DFT results

With r2SCAN+rVV10, we obtain for corundum V2O3 (uniaxial strain ε = -2.4% along [0001]) a magnetization M of 0.80 μ_B/atom.
Calculations on Ta2CrN3 (P-62m, no. 189) with DFT-LDA yield a magnetization M of 0.24 μ_B/atom.
Calculations on RbMnTe2 (I-4m2, no. 119) (biaxially strained by -1.5% in the (001) plane) with DFT-LDA yield a magnetization M of 1.00 μ_B/atom.
Calculations on SrCo2O3 (Cmmm) (+1.6% biaxial strain in the (010) plane) with GGA-PBE yield a magnetization M of 0.57 μ_B/atom.
Calculations on an atomically thin sheet of VSe2 with revPBE yield a magnetization M of 0.36 μ_B/atom.
Calculations on MnRhNiSn (F-43m, no. 216) (biaxially strained by +3% in the (111) plane) with rSCAN yield a magnetization M of 1.23 μ_B/atom. In the lab, unstrained MnRhNiSn (L2_1 Heusler, Fm-3m) shows a saturation moment per atom of 1.01 μB.
Calculations on HfNbV2Se8 (P2/m) with revPBE (remark: doubtful: the cells may differ in a second way, such as a distortion that only some of them made, so their differences needn't come from the stated change) yield a magnetization M of 0.23 μ_B/atom.
Calculations on Na2Mn3NbO8 (R-3m, no. 166) with RPBE+U (remark: not the ground state) yield a magnetization M of 0.86 μ_B/atom.
Calculations on MgCoAu (Amm2, no. 38) (at a pressure of 5 GPa) with r²SCAN yield a magnetization M of 0.59 μ_B/atom.
With DFT-LDA, we obtain for Pb2CrN2 (I4/mmm, no. 139) a magnetization M of 0.00 μ_B/atom.
With r²SCAN, we obtain for Sr4VRe2O12 (R-3) a magnetization M of 0.16 μ_B/atom.
Calculations on FeCoNi2 (Pmmm) (-1% biaxial strain in the (001) plane) with DFT-LDA yield a magnetization M of 1.43 μ_B/atom.